tetragonal Ag4Hf3 [I4/mmm, no. 139]
functional: r2SCAN
volume: 18.9 Å³/atom